DFT results

gold nickel telluride AuNi5Te8 [I-4m2, tetragonal], V(Ni)^0 center (6-fold site), 28 atoms per supercell, pure elements as reference by PBEsol -> formation energy 1.2 eV